Relaxed structures from a DFT study of Cr at the coincidence interface of Cu(111) with N-terminated TiN(111)

They can include metastable forms and reference structures, such as a clean host or a free molecule. Learned potentials proposed many of the starting structures, and made any amorphous part.

A periodic cell (CrCu83N36Ti27, net moment 2.9 μB), relaxed in r2SCAN with the first 30 atoms held:
147
Lattice="7.5849 4.3791 0 -7.5849 4.3791 0 0 0 22.9093" pbc="T T T"
Ti -0.851 1.461 18.439
Ti -3.37 2.925 18.439
Ti 1.687 2.925 18.439
Ti -5.907 4.39 18.439
Ti -0.851 4.391 18.439
Ti 4.206 4.391 18.439
Ti -3.379 5.839 18.439
Ti 1.677 5.84 18.439
Ti -0.841 7.304 18.439
N -5.062 2.926 19.383
N -0.005 2.925 19.383
N 5.052 2.926 19.383
N -0.005 0.006 19.515
N -2.533 1.466 19.525
N 2.523 1.466 19.525
N -2.533 4.385 19.515
N 2.523 4.385 19.515
N -0.005 5.845 19.525
Cu -1.255 0.756 21.129
Cu -2.557 2.927 21.129
Cu 2.499 2.927 21.129
Cu -6.315 5.093 21.129
Cu -3.784 5.135 21.129
Cu -1.259 5.093 21.129
Cu 1.273 5.135 21.129
Cu 3.798 5.093 21.129
Cu -0.029 7.306 21.129
Cu -5.062 2.926 21.278
Cu -0.005 2.925 21.278
Cu 5.052 2.926 21.278
Cu -1.365 2.191 0.303
Cu 1.181 2.18 0.318
Cu 3.692 2.193 0.302
Cu -5.139 4.394 0.312
Cu -2.616 4.381 0.266
Cu -0.081 4.393 0.311
Cu 2.441 4.381 0.266
Cu 4.974 4.393 0.312
Cu 7.496 4.381 0.265
Cu -1.345 6.559 0.318
Cu 1.165 6.572 0.305
Cu 3.71 6.561 0.318
Cu -0.173 1.454 2.359
Cu 2.358 1.461 2.371
Cu 6.153 3.649 2.359
Cu -3.961 3.652 2.36
Cu -1.438 3.651 2.352
Cu 1.097 3.65 2.36
Cu 3.618 3.653 2.355
Cu -2.702 5.835 2.356
Cu -0.168 5.838 2.373
Cu 2.357 5.834 2.359
Cu 4.885 5.838 2.371
Cu 1.089 8.032 2.356
Cu 1.015 0.73 4.423
Cu -2.781 2.918 4.411
Cu -0.249 2.917 4.414
Cu 2.278 2.919 4.416
Cu 4.803 2.918 4.415
Cu -4.044 5.109 4.418
Cu -1.514 5.106 4.415
Cu 1.019 5.103 4.421
Cu 3.544 5.105 4.425
Cu 6.069 5.103 4.418
Cu -0.251 7.295 4.415
Cu 2.278 7.298 4.415
Cu -1.601 2.184 6.457
Cu 0.938 2.191 6.486
Cu 3.45 2.187 6.476
Cu -5.383 4.378 6.485
Cu -2.863 4.376 6.457
Cu -0.324 4.376 6.477
Cu 2.203 4.367 6.479
Cu 4.731 4.372 6.494
Cu 7.259 4.37 6.463
Cu -1.6 6.566 6.47
Cu 0.929 6.559 6.463
Cu 3.464 6.565 6.475
Cu -0.421 1.444 8.49
Cu -4.178 3.643 8.548
Cu -1.688 3.643 8.495
Cu -2.96 5.832 8.507
Cu -0.443 5.843 8.537
Cu 2.111 5.823 8.506
Cu 0.863 7.994 8.519
Cu 2.087 1.465 8.58
Cu 3.376 3.621 8.555
Cu 5.94 3.643 8.559
Cu 0.878 3.651 8.572
Cu 4.635 5.84 8.556
Cu -0.518 2.896 10.447
Cu 0.704 0.647 10.52
Cu 4.605 2.895 10.516
Cu -1.8 5.066 10.54
Cu 3.266 5.066 10.533
Cu 0.723 5.153 10.533
Cu 2.109 7.283 10.504
Cu -4.312 5.117 10.551
Cu 5.791 5.096 10.569
Cu -2.991 2.889 10.716
Cu -0.463 7.265 10.715
Cr 1.897 2.906 11.133
N -2.481 1.459 12.292
N 0.133 2.918 12.28
N -7.544 4.387 12.295
N -2.484 4.382 12.288
N 2.584 4.356 12.283
N 0.045 5.835 12.294
N -4.997 5.858 12.293
N -5.01 2.921 12.363
N -2.491 7.302 12.376
Ti -1.609 2.923 13.296
Ti -4.172 4.396 13.35
Ti 5.945 4.386 13.334
Ti -1.64 5.837 13.322
Ti 3.412 5.826 13.342
Ti 0.889 7.303 13.309
Ti 0.883 1.433 13.386
Ti 3.454 2.922 13.437
Ti 0.882 4.408 13.383
N -3.324 2.922 14.641
N -0.809 1.466 14.655
N 1.719 2.923 14.673
N -5.864 4.377 14.666
N -0.81 4.38 14.653
N 4.252 4.393 14.677
N -3.331 5.831 14.676
N 1.721 5.846 14.664
N -0.806 7.301 14.665
Ti -2.496 1.461 15.881
Ti -5.035 2.923 15.884
Ti 0.034 2.923 15.894
Ti -7.556 4.384 15.889
Ti -2.495 4.385 15.88
Ti 2.55 4.379 15.907
Ti -5.035 5.846 15.908
Ti 0.029 5.842 15.887
Ti -2.503 7.302 15.899
N 0.856 1.462 17.122
N -1.674 2.924 17.113
N 3.386 2.924 17.125
N -4.195 4.381 17.115
N 0.856 4.387 17.121
N 5.917 4.386 17.119
N -1.668 5.841 17.119
N 3.39 5.847 17.115
N 0.857 7.302 17.117

A periodic cell (CrCu83N36Ti27, net moment 4 μB), relaxed in r2SCAN with the first 30 atoms held:
147
Lattice="7.5849 4.3791 0 -7.5849 4.3791 0 0 0 22.9093" pbc="T T T"
Ti -0.851 1.461 18.439
Ti -3.37 2.925 18.439
Ti 1.687 2.925 18.439
Ti -5.907 4.39 18.439
Ti -0.851 4.391 18.439
Ti 4.206 4.391 18.439
Ti -3.379 5.839 18.439
Ti 1.677 5.84 18.439
Ti -0.841 7.304 18.439
N -5.062 2.926 19.383
N -0.005 2.925 19.383
N 5.052 2.926 19.383
N -0.005 0.006 19.515
N -2.533 1.466 19.525
N 2.523 1.466 19.525
N -2.533 4.385 19.515
N 2.523 4.385 19.515
N -0.005 5.845 19.525
Cu -1.255 0.756 21.129
Cu -2.557 2.927 21.129
Cu 2.499 2.927 21.129
Cu -6.315 5.093 21.129
Cu -3.784 5.135 21.129
Cu -1.259 5.093 21.129
Cu 1.273 5.135 21.129
Cu 3.798 5.093 21.129
Cu -0.029 7.306 21.129
Cu -5.062 2.926 21.278
Cu -0.005 2.925 21.278
Cu 5.052 2.926 21.278
Cu -0.005 0.005 0.268
Cu -1.282 2.196 0.313
Cu 1.264 2.185 0.312
Cu 3.775 2.195 0.314
Cu -5.055 4.397 0.313
Cu -2.534 4.385 0.268
Cu 0.002 4.396 0.312
Cu 2.524 4.385 0.268
Cu 5.057 4.396 0.314
Cu -1.263 6.564 0.314
Cu 1.246 6.575 0.314
Cu 3.793 6.564 0.314
Cu -2.531 1.467 2.375
Cu -0.005 1.462 2.361
Cu 2.523 1.468 2.375
Cu -6.327 3.659 2.364
Cu -3.792 3.658 2.364
Cu -1.271 3.659 2.361
Cu 1.265 3.658 2.36
Cu 3.786 3.659 2.364
Cu 6.321 3.657 2.363
Cu -2.534 5.841 2.364
Cu -0.004 5.844 2.375
Cu 2.523 5.842 2.364
Cu -1.264 0.738 4.426
Cu 1.261 0.738 4.426
Cu -5.058 2.927 4.429
Cu -2.528 2.928 4.425
Cu -0.001 2.927 4.42
Cu 2.527 2.928 4.426
Cu 5.055 2.927 4.428
Cu -3.798 5.12 4.423
Cu -1.266 5.116 4.426
Cu 1.264 5.115 4.425
Cu 3.796 5.12 4.423
Cu -0.001 7.301 4.423
Cu -3.784 2.2 6.493
Cu -1.266 2.197 6.485
Cu 1.267 2.195 6.485
Cu 3.785 2.201 6.495
Cu -5.061 4.394 6.493
Cu -2.541 4.395 6.466
Cu 0.002 4.391 6.485
Cu 2.544 4.395 6.466
Cu 5.065 4.393 6.494
Cu -1.262 6.568 6.494
Cu 1.262 6.569 6.494
Cu 0.002 8.749 6.465
Cu -0.002 1.433 8.51
Cu -6.326 3.653 8.544
Cu -3.788 3.665 8.544
Cu -1.287 3.677 8.511
Cu 1.299 3.669 8.511
Cu 3.799 3.675 8.546
Cu -2.544 5.839 8.545
Cu 2.538 5.84 8.543
Cu -1.246 8.022 8.545
Cu -2.514 1.473 8.597
Cu 2.519 1.474 8.598
Cu 0.003 5.833 8.597
Cu -5.053 2.923 10.497
Cr 0.004 2.922 10.529
Cu 5.06 2.922 10.498
Cu -2.54 2.93 10.644
Cu 2.581 2.931 10.644
Cu -6.315 5.096 10.643
Cu 1.281 5.122 10.642
Cu 6.306 5.066 10.641
Cu -1.291 5.151 10.641
Cu -3.811 5.102 10.65
Cu 3.798 5.137 10.651
Cu 0.023 7.289 10.651
N -0.006 0.003 12.255
N -2.528 1.463 12.263
N 2.526 1.467 12.263
N -2.53 4.387 12.256
N 2.528 4.38 12.255
N -0.004 5.843 12.264
N -5.059 2.924 12.393
N -0.002 2.924 12.405
N 5.054 2.924 12.396
Ti 0.85 1.447 13.347
Ti 3.366 2.925 13.344
Ti -4.213 4.39 13.34
Ti 0.852 4.403 13.347
Ti 5.899 4.388 13.341
Ti -1.686 5.842 13.34
Ti 3.371 5.84 13.339
Ti 0.835 7.305 13.341
Ti -1.709 2.925 13.35
N -0.847 1.465 14.661
N -3.374 2.925 14.661
N 1.683 2.925 14.662
N -5.903 4.385 14.661
N -0.846 4.385 14.662
N 4.209 4.387 14.664
N -3.376 5.842 14.664
N 1.682 5.844 14.661
N -0.844 7.304 14.664
Ti -0.005 0.008 15.889
Ti -2.531 1.465 15.89
Ti 2.523 1.467 15.89
Ti -5.06 2.926 15.887
Ti -0.004 2.926 15.892
Ti 5.052 2.925 15.888
Ti -2.531 4.386 15.889
Ti 2.523 4.384 15.889
Ti -0.005 5.843 15.889
N 0.84 1.464 17.118
N -1.693 2.926 17.117
N 3.366 2.925 17.117
N -4.218 4.387 17.117
N 0.839 4.388 17.118
N 5.895 4.386 17.117
N -1.689 5.845 17.117
N 3.368 5.844 17.117
N 0.836 7.305 17.116

A periodic cell (CrCu83N36Ti27, net moment 4.1 μB), relaxed in r2SCAN with the first 30 atoms held:
147
Lattice="7.5849 4.3791 0 -7.5849 4.3791 0 0 0 22.9093" pbc="T T T"
Ti -0.851 1.461 18.439
Ti -3.37 2.925 18.439
Ti 1.687 2.925 18.439
Ti -5.907 4.39 18.439
Ti -0.851 4.391 18.439
Ti 4.206 4.391 18.439
Ti -3.379 5.839 18.439
Ti 1.677 5.84 18.439
Ti -0.841 7.304 18.439
N -5.062 2.926 19.383
N -0.005 2.925 19.383
N 5.052 2.926 19.383
N -0.005 0.006 19.515
N -2.533 1.466 19.525
N 2.523 1.466 19.525
N -2.533 4.385 19.515
N 2.523 4.385 19.515
N -0.005 5.845 19.525
Cu -1.255 0.756 21.129
Cu -2.557 2.927 21.129
Cu 2.499 2.927 21.129
Cu -6.315 5.093 21.129
Cu -3.784 5.135 21.129
Cu -1.259 5.093 21.129
Cu 1.273 5.135 21.129
Cu 3.798 5.093 21.129
Cu -0.029 7.306 21.129
Cu -5.062 2.926 21.278
Cu -0.005 2.925 21.278
Cu 5.052 2.926 21.278
Cu -0.004 0.006 0.266
Cu -1.283 2.194 0.313
Cu 1.264 2.185 0.312
Cu 3.775 2.195 0.312
Cu -5.055 4.395 0.311
Cu -2.535 4.385 0.266
Cu 0.001 4.396 0.312
Cu 2.523 4.383 0.267
Cu 5.057 4.397 0.313
Cu -1.263 6.563 0.313
Cu 1.246 6.574 0.313
Cu 3.793 6.563 0.313
Cu -2.534 1.466 2.38
Cu -0.007 1.462 2.361
Cu 2.523 1.466 2.369
Cu -6.327 3.657 2.361
Cu -3.793 3.655 2.36
Cu -1.275 3.66 2.358
Cu 1.263 3.657 2.36
Cu 3.786 3.658 2.361
Cu 6.324 3.659 2.357
Cu -2.534 5.842 2.361
Cu -0.005 5.845 2.379
Cu 2.522 5.836 2.359
Cu -1.263 0.74 4.428
Cu 1.262 0.738 4.417
Cu -2.535 2.929 4.428
Cu -0.012 2.933 4.414
Cu 2.526 2.927 4.417
Cu 5.064 2.933 4.414
Cu -3.795 5.116 4.417
Cu -1.271 5.119 4.429
Cu 1.262 5.112 4.428
Cu 3.79 5.112 4.429
Cu 0.002 7.309 4.428
Cu 2.526 7.295 4.414
Cu 0.007 0.013 6.484
Cu -1.277 2.203 6.49
Cu 1.246 2.206 6.463
Cu 3.806 2.208 6.464
Cu -5.057 4.37 6.463
Cu -2.539 4.392 6.484
Cu -0.009 4.395 6.489
Cu 2.527 4.376 6.484
Cu 5.065 4.395 6.489
Cu -1.256 6.581 6.489
Cu 1.261 6.566 6.489
Cu 3.792 6.566 6.49
Cu -0.039 1.454 8.55
Cu -3.766 3.634 8.55
Cu -1.27 3.666 8.549
Cu 1.26 3.686 8.547
Cu 6.327 3.656 8.549
Cu -2.504 5.835 8.548
Cu 2.521 5.839 8.549
Cu 1.238 8.019 8.547
Cu -2.531 1.468 8.589
Cr 2.525 1.468 8.582
Cu 3.798 3.695 8.55
Cu -0.003 5.847 8.588
Cu -5.061 2.943 10.496
Cu 0.012 2.919 10.496
Cu 5.04 2.917 10.496
Cu -2.494 2.919 10.646
Cu -1.267 5.129 10.648
Cu 1.248 5.111 10.646
Cu 6.291 5.089 10.647
Cu 3.777 5.152 10.647
Cu 0.008 7.299 10.646
Cu 1.235 0.745 10.683
Cu 2.545 2.945 10.683
Cu -3.792 5.09 10.684
N -0.003 0.007 12.257
N -2.53 1.464 12.265
N 2.527 1.464 12.274
N -2.53 4.382 12.256
N 2.529 4.385 12.257
N -0.002 5.844 12.262
N -5.057 2.925 12.394
N -0.002 2.923 12.395
N 5.054 2.925 12.395
Ti 0.843 1.461 13.349
Ti -1.693 2.926 13.339
Ti 3.365 2.926 13.349
Ti -4.213 4.39 13.35
Ti 0.843 4.39 13.335
Ti 5.901 4.391 13.34
Ti -1.686 5.841 13.336
Ti 3.372 5.84 13.339
Ti 0.837 7.304 13.335
N -0.848 1.464 14.662
N -3.371 2.924 14.663
N 1.684 2.926 14.664
N -5.903 4.385 14.664
N -0.847 4.387 14.66
N 4.211 4.387 14.663
N -3.374 5.843 14.663
N 1.681 5.843 14.66
N -0.843 7.304 14.661
Ti -0.003 0.005 15.889
Ti -2.532 1.465 15.89
Ti 2.525 1.465 15.893
Ti -5.061 2.925 15.89
Ti -0.003 2.926 15.89
Ti 5.053 2.924 15.89
Ti -2.531 4.385 15.89
Ti 2.524 4.386 15.89
Ti -0.003 5.844 15.889
N 0.84 1.464 17.118
N -1.691 2.925 17.117
N 3.365 2.925 17.118
N -4.216 4.387 17.118
N 0.84 4.387 17.118
N 5.896 4.387 17.117
N -1.688 5.844 17.118
N 3.369 5.843 17.118
N 0.837 7.304 17.118

A periodic cell (CrCu83N36Ti27, net moment 4 μB), relaxed in r2SCAN with the first 30 atoms held:
147
Lattice="7.5849 4.3791 0 -7.5849 4.3791 0 0 0 22.9093" pbc="T T T"
Ti -0.851 1.461 18.439
Ti -3.37 2.925 18.439
Ti 1.687 2.925 18.439
Ti -5.907 4.39 18.439
Ti -0.851 4.391 18.439
Ti 4.206 4.391 18.439
Ti -3.379 5.839 18.439
Ti 1.677 5.84 18.439
Ti -0.841 7.304 18.439
N -5.062 2.926 19.383
N -0.005 2.925 19.383
N 5.052 2.926 19.383
N -0.005 0.006 19.515
N -2.533 1.466 19.525
N 2.523 1.466 19.525
N -2.533 4.385 19.515
N 2.523 4.385 19.515
N -0.005 5.845 19.525
Cu -1.255 0.756 21.129
Cu -2.557 2.927 21.129
Cu 2.499 2.927 21.129
Cu -6.315 5.093 21.129
Cu -3.784 5.135 21.129
Cu -1.259 5.093 21.129
Cu 1.273 5.135 21.129
Cu 3.798 5.093 21.129
Cu -0.029 7.306 21.129
Cu -5.062 2.926 21.278
Cu -0.005 2.925 21.278
Cu 5.052 2.926 21.278
Cu -0.007 0.005 0.268
Cu -1.282 2.197 0.311
Cu 1.263 2.184 0.312
Cu 3.771 2.197 0.311
Cu -5.056 4.396 0.313
Cu -2.536 4.385 0.268
Cu -0.001 4.397 0.311
Cu 2.523 4.386 0.266
Cu 5.057 4.397 0.313
Cu -1.265 6.565 0.314
Cu 1.245 6.573 0.311
Cu 3.792 6.565 0.313
Cu -2.531 1.471 2.371
Cu -0.008 1.462 2.361
Cu 2.521 1.466 2.374
Cu -6.33 3.655 2.359
Cu -3.795 3.658 2.366
Cu -1.275 3.661 2.36
Cu 1.262 3.659 2.354
Cu 3.784 3.661 2.36
Cu 6.318 3.658 2.366
Cu -2.541 5.845 2.359
Cu -0.009 5.848 2.374
Cu 2.521 5.843 2.361
Cu -1.265 0.743 4.429
Cu 1.259 0.728 4.414
Cu -5.062 2.925 4.429
Cu -2.529 2.933 4.429
Cu -0.006 2.93 4.415
Cu 2.523 2.93 4.416
Cu 5.047 2.933 4.429
Cu -3.802 5.121 4.429
Cu -1.28 5.126 4.414
Cu 1.258 5.119 4.416
Cu 3.798 5.126 4.412
Cu -0.006 7.305 4.429
Cu 2.546 4.405 6.445
Cu -0.005 0.003 6.479
Cu -3.785 2.204 6.488
Cu -1.264 2.207 6.5
Cu 1.26 2.176 6.459
Cu 3.771 2.206 6.498
Cu -5.063 4.386 6.491
Cu -2.542 4.397 6.479
Cu -0.025 4.406 6.459
Cu 5.061 4.402 6.489
Cu -1.277 6.582 6.491
Cu 1.252 6.567 6.498
Cu -6.335 3.67 8.548
Cu -3.788 3.661 8.548
Cr 1.272 3.667 8.53
Cu 3.812 3.673 8.547
Cu 6.325 3.663 8.548
Cu -2.544 5.841 8.547
Cu 2.532 5.869 8.546
Cu -0.025 1.439 8.554
Cu -2.536 1.473 8.593
Cu -1.303 3.674 8.556
Cu -5.051 5.823 8.596
Cu -0.025 5.877 8.6
Cu -5.07 2.935 10.501
Cu -0.033 2.915 10.521
Cu 5.052 2.92 10.501
Cu 1.238 0.766 10.644
Cu -1.282 5.131 10.646
Cu 3.755 5.128 10.638
Cu -2.532 2.917 10.654
Cu 2.546 2.912 10.672
Cu -3.81 5.09 10.651
Cu 1.231 5.112 10.68
Cu 6.279 5.092 10.652
Cu 0.008 7.319 10.653
N -0.001 0.005 12.253
N -2.53 1.461 12.26
N 2.528 1.464 12.265
N -2.53 4.384 12.253
N 2.526 4.382 12.26
N -0.002 5.842 12.269
N -5.058 2.923 12.395
N -0.001 2.924 12.409
N 5.053 2.923 12.396
Ti 0.844 1.458 13.342
Ti -1.695 2.924 13.337
Ti 3.364 2.925 13.345
Ti -4.213 4.39 13.34
Ti 5.901 4.389 13.341
Ti -1.685 5.839 13.339
Ti 3.373 5.838 13.339
Ti 0.836 7.305 13.339
Ti 0.844 4.391 13.353
N -0.847 1.462 14.662
N -3.372 2.925 14.661
N 1.685 2.924 14.665
N -5.903 4.385 14.662
N -0.848 4.385 14.664
N 4.211 4.385 14.662
N -3.374 5.841 14.662
N 1.683 5.843 14.663
N -0.844 7.304 14.661
Ti -0.003 0.005 15.889
Ti -2.532 1.464 15.889
Ti 2.525 1.464 15.891
Ti -5.06 2.924 15.89
Ti -0.004 2.923 15.892
Ti 5.053 2.924 15.89
Ti -2.532 4.384 15.889
Ti 2.526 4.385 15.892
Ti -0.003 5.845 15.89
N 0.84 1.464 17.118
N -1.692 2.925 17.118
N 3.366 2.925 17.118
N -4.216 4.386 17.118
N 0.84 4.386 17.118
N 5.897 4.386 17.117
N -1.688 5.843 17.118
N 3.369 5.843 17.118
N 0.837 7.304 17.118

A periodic cell (CrCu84N36Ti27), relaxed in r2SCAN with the first 30 atoms held:
148
Lattice="7.5849 4.3791 0 -7.5849 4.3791 0 0 0 22.9093" pbc="T T T"
Ti -0.851 1.461 18.439
Ti -3.37 2.925 18.439
Ti 1.687 2.925 18.439
Ti -5.907 4.39 18.439
Ti -0.851 4.391 18.439
Ti 4.206 4.391 18.439
Ti -3.379 5.839 18.439
Ti 1.677 5.84 18.439
Ti -0.841 7.304 18.439
N -5.062 2.926 19.383
N -0.005 2.925 19.383
N 5.052 2.926 19.383
N -0.005 0.006 19.515
N -2.533 1.466 19.525
N 2.523 1.466 19.525
N -2.533 4.385 19.515
N 2.523 4.385 19.515
N -0.005 5.845 19.525
Cu -1.255 0.756 21.129
Cu -2.557 2.927 21.129
Cu 2.499 2.927 21.129
Cu -6.315 5.093 21.129
Cu -3.784 5.135 21.129
Cu -1.259 5.093 21.129
Cu 1.273 5.135 21.129
Cu 3.798 5.093 21.129
Cu -0.029 7.306 21.129
Cu -5.062 2.926 21.278
Cu -0.005 2.925 21.278
Cu 5.052 2.926 21.278
Cu -2.5 4.33 0.246
Cu 2.557 4.326 0.242
Cu 0.028 8.708 0.237
Cu -1.254 2.14 0.292
Cu 1.297 2.123 0.274
Cu -5.021 4.343 0.286
Cu 0.034 4.34 0.295
Cu 5.091 4.342 0.297
Cu -3.775 6.519 0.29
Cu -1.231 6.506 0.284
Cu 1.276 6.514 0.286
Cu 3.827 6.505 0.283
Cu 0.056 1.348 2.298
Cu -3.733 3.548 2.3
Cu -1.21 3.549 2.325
Cu 1.33 3.529 2.295
Cu 3.856 3.548 2.322
Cu -4.994 5.734 2.313
Cu -2.462 5.732 2.317
Cu 0.059 5.727 2.332
Cu 2.589 5.717 2.306
Cu 5.112 5.737 2.337
Cu -1.19 7.929 2.303
Cu 1.322 7.921 2.297
Cu -2.477 2.788 4.347
Cu 0.088 2.75 4.341
Cu 2.632 2.752 4.341
Cu -6.227 4.946 4.319
Cu 1.358 4.894 4.327
Cu -3.695 4.962 4.337
Cu 6.415 4.959 4.349
Cu 0.105 7.135 4.338
Cu 2.614 7.125 4.323
Cu -2.392 7.166 4.341
Cu -1.167 4.948 4.387
Cu 3.887 4.944 4.381
Cu -1.259 2.049 6.313
Cu -4.931 4.151 6.332
Cu 1.387 6.235 6.294
Cu -3.568 6.419 6.316
Cu 1.405 1.952 6.358
Cu 0.113 4.105 6.436
Cu 2.67 4.11 6.419
Cu -2.427 4.217 6.431
Cu 3.868 6.342 6.422
Cu -1.076 6.364 6.428
Cu 0.14 8.545 6.354
Cu 5.215 4.205 6.451
Cu -0.124 1.359 8.199
Cu -4.616 5.628 8.237
Cu 1.448 7.501 8.223
Cu -3.642 3.371 8.429
Cu 1.454 3.263 8.475
Cu 4.014 3.4 8.532
Cu 0.206 5.436 8.509
Cu 2.697 5.448 8.48
Cu -2.236 5.64 8.501
Cu -1.027 7.795 8.474
Cu -1.197 3.446 8.559
Cu 5.127 5.576 8.574
Cu -6.228 4.885 9.585
Cu -3.479 4.731 10.448
Cu 0.23 6.893 10.449
Cu 2.707 6.983 10.362
Cu 2.726 2.405 10.491
Cu 0.181 2.589 10.472
Cu 1.539 4.684 10.541
Cu 6.634 4.76 10.526
Cu -2.326 7.035 10.507
Cu -2.327 2.541 10.599
Cu -1.03 4.816 10.724
Cu 3.987 4.788 10.737
Cr -5.946 4.484 11.683
N -0.032 0.062 12.338
N -2.546 1.505 12.305
N 2.504 1.529 12.337
N -5.096 2.997 12.308
N -2.57 4.414 12.28
N 2.503 4.426 12.293
N -0.009 5.903 12.28
N -0.008 2.936 12.377
N 5.035 2.963 12.381
Ti -1.709 2.96 13.317
Ti 0.829 4.425 13.299
Ti -1.708 5.879 13.29
Ti 3.323 5.928 13.318
Ti 3.339 2.947 13.363
Ti 5.905 4.426 13.367
Ti 0.792 1.558 13.528
Ti -4.174 4.431 13.478
Ti 0.785 7.293 13.474
N -0.885 1.501 14.705
N -3.375 2.945 14.682
N 1.676 2.981 14.703
N -5.914 4.409 14.738
N -0.861 4.416 14.662
N 4.191 4.424 14.676
N -3.369 5.885 14.694
N 1.668 5.856 14.679
N -0.878 7.321 14.694
Ti -0.013 0.026 15.934
Ti -2.541 1.499 15.889
Ti 2.516 1.486 15.934
Ti -5.071 2.946 15.923
Ti -0.014 2.948 15.903
Ti 5.049 2.933 15.892
Ti -2.546 4.408 15.891
Ti 2.503 4.412 15.888
Ti -0.013 5.869 15.889
N 0.832 1.481 17.137
N -1.699 2.942 17.125
N 3.362 2.944 17.123
N -4.22 4.399 17.133
N 0.831 4.403 17.124
N 5.883 4.4 17.123
N -1.694 5.856 17.123
N 3.362 5.857 17.124
N 0.83 7.314 17.133

A slab (CrCu84N36Ti27, net moment 2.6 μB), relaxed in r2SCAN with the first 30 atoms held:
148
Lattice="7.5849 4.3791 0 -7.5849 4.3791 0 0 0 34.14" pbc="T T F"
Ti -0.851 1.46 12.562
Ti -3.37 2.925 12.562
Ti 1.687 2.925 12.562
Ti -5.908 4.39 12.562
Ti -0.851 4.39 12.562
Ti 4.206 4.39 12.562
Ti -3.38 5.839 12.562
Ti 1.677 5.839 12.562
Ti -0.842 7.304 12.562
N -5.062 2.925 13.506
N -0.005 2.925 13.506
N 5.052 2.925 13.506
N -0.005 0.006 13.638
N -2.534 1.465 13.649
N 2.523 1.465 13.649
N -2.534 4.385 13.638
N 2.523 4.385 13.638
N -0.005 5.844 13.649
Cu -1.256 0.756 15.253
Cu -2.558 2.927 15.253
Cu 2.499 2.927 15.253
Cu -6.316 5.093 15.253
Cu -3.784 5.134 15.253
Cu -1.259 5.093 15.253
Cu 1.273 5.135 15.253
Cu 3.798 5.093 15.253
Cu -0.029 7.306 15.253
Cu -5.062 2.925 15.401
Cu -0.005 2.925 15.401
Cu 5.052 2.925 15.401
Cr -0.848 1.464 5.469
N -0.056 0.092 6.41
N -2.433 1.464 6.409
N -0.055 2.837 6.41
N 2.498 1.464 6.526
N 5.064 2.946 6.527
N -2.521 4.362 6.526
N 2.52 4.389 6.466
N 0 5.844 6.466
N 2.52 7.299 6.467
Ti 3.363 2.928 7.332
Ti -4.221 4.38 7.333
Ti 0.837 4.383 7.292
Ti -1.686 5.844 7.332
Ti 3.367 5.843 7.293
Ti 0.837 7.304 7.293
Ti 0.919 1.465 7.519
Ti -1.732 2.995 7.519
Ti 5.853 4.313 7.52
N -3.38 2.913 8.795
N 1.673 2.934 8.795
N -5.913 4.375 8.796
N -0.836 4.383 8.795
N 4.203 4.397 8.795
N -3.377 5.843 8.826
N 1.68 5.843 8.751
N -0.834 7.305 8.795
N -0.849 1.464 8.86
Ti -0.007 0.009 10.039
Ti -2.528 1.465 10.039
Ti -5.055 2.934 9.981
Ti -0.008 2.919 10.038
Ti 5.045 2.912 10.019
Ti -2.54 4.395 10.019
Ti 2.529 4.374 9.978
Ti -5.048 5.843 10.019
Ti -0.016 5.843 9.979
N 0.842 1.465 11.245
N -1.692 2.927 11.245
N 3.363 2.929 11.243
N -4.222 4.379 11.243
N 0.841 4.389 11.227
N 5.892 4.38 11.245
N -1.684 5.844 11.243
N 3.359 5.843 11.228
N 0.841 7.297 11.227
Cu -0.005 0.006 17.307
Cu -2.533 4.384 17.307
Cu 2.523 4.384 17.307
Cu -1.281 2.195 17.353
Cu 1.265 2.184 17.354
Cu 3.775 2.196 17.353
Cu -5.054 4.396 17.353
Cu 0.002 4.396 17.353
Cu 5.059 4.395 17.353
Cu -1.263 6.563 17.353
Cu 1.247 6.575 17.353
Cu 3.793 6.563 17.353
Cu -2.534 1.465 19.422
Cu -0.007 1.46 19.408
Cu 2.523 1.465 19.422
Cu -6.329 3.658 19.407
Cu -3.793 3.656 19.407
Cu -1.272 3.658 19.407
Cu 1.264 3.656 19.407
Cu 3.784 3.658 19.407
Cu 6.32 3.656 19.407
Cu -2.535 5.839 19.407
Cu -0.005 5.844 19.422
Cu 2.522 5.839 19.408
Cu -1.267 0.735 21.479
Cu 1.259 0.735 21.479
Cu -5.06 2.926 21.47
Cu -2.532 2.926 21.479
Cu -0.003 2.926 21.47
Cu 2.525 2.926 21.479
Cu 5.053 2.926 21.47
Cu -3.795 5.115 21.479
Cu -1.269 5.114 21.479
Cu 1.261 5.114 21.479
Cu 3.788 5.114 21.479
Cu -0.003 7.305 21.479
Cu -0.004 0.005 23.543
Cu -3.797 2.196 23.541
Cu -1.267 2.196 23.541
Cu 1.26 2.196 23.542
Cu 3.789 2.196 23.541
Cu -5.06 4.384 23.542
Cu -2.532 4.384 23.543
Cu -0.004 4.384 23.542
Cu 2.524 4.385 23.543
Cu 5.053 4.384 23.542
Cu -1.269 6.575 23.542
Cu 1.261 6.575 23.542
Cu -2.529 1.467 25.601
Cu -0.001 1.467 25.602
Cu 2.527 1.467 25.601
Cu -6.322 3.656 25.602
Cu -3.794 3.656 25.602
Cu -1.265 3.656 25.602
Cu 1.263 3.656 25.602
Cu 3.791 3.656 25.602
Cu 6.319 3.656 25.602
Cu -2.53 5.846 25.602
Cu -0.001 5.846 25.601
Cu 2.527 5.846 25.602
Cu -1.267 0.736 27.642
Cu 1.261 0.736 27.642
Cu -5.059 2.926 27.643
Cu -2.531 2.926 27.643
Cu -0.003 2.925 27.643
Cu 2.525 2.926 27.643
Cu 5.054 2.926 27.643
Cu -3.796 5.115 27.643
Cu -1.267 5.115 27.642
Cu 1.261 5.115 27.642
Cu 3.789 5.115 27.642
Cu -0.003 7.305 27.642
